DFT results

ScAlGa2O6 (Cm) was studied in HSE03 (remark: doubtful: it includes the strain energy of another functional's geometry), where its energy of mixing from ScGa3O6 and ScAl3O6 in the Cm structure equals -8.130 meV/atom.